First-principles data

Crystal; Space group; System; Method; Cleaving energy [J/m2]
Sc5Cl8; C2/m; sheet, 1 layer; PBE+D3(BJ); 0.30